First-principles data

orthorhombic Ti2Ta14WSi4B18 (Cmmm) by r2SCAN -> shear modulus 221 GPa, modulus of elasticity 525 GPa